{"compound": "α-cristobalite SiO2(101) with a single-silanol surface concentration of 4.9 × 10¹⁴ cm⁻²", "system": "reaction Mg-O-H* + ZnEt2 → Mg-O-ZnEt* + C2H6 (next cycle's ligand exchange; following O-H* + MgCp2 → O-Mg(C5H5)* + CpH and then O-Mg(C5H5)* + H2O → O-Mg(OH)* + CpH; the grafted Mg is bonded to two O and one OH of the surface), A_cell = 1.63 nm²", "method": "RPBE//r2SCAN+rVV10", "remark": "r2SCAN+rVV10 missed its lab check on barriers; other bonds change too; the starting surface has a lower form", "barrier height ΔE‡ referenced to the adsorbed reactant state [eV]": 0.27, "ΔE‡ relative to separated reactants [eV]": 0.30, "backward activation energy from the adsorbed product complex [eV]": 1.50, "overall energy barrier including desorption (largest rise from any state to a subsequent one) [eV]": 0.30}
{"compound": "baddeleyite-type hafnium oxide", "system": "Nb-Mg pair (Nb_Hf–Mg_Hf), ground-state structure at each charge state q", "method": "DFT (r2SCAN)", "remark": "not checked against measurements", "ΔV_rel (q = -1, EF = EV) [Å3]": -2.8, "trace of the relaxation volume tensor for q = -1, EF at the CBM [Å3]": -3.7, "strain derivative of the defect formation energy, dE_f/dε, for biaxial tension in the (001) plane, q = -1, EF at the VBM [meV/%]": 43, "first derivative of the defect formation energy with respect to tensile strain, [100] uniaxial stress, q = -1, Fermi level pinned at the top of the valence band [meV/%]": -24}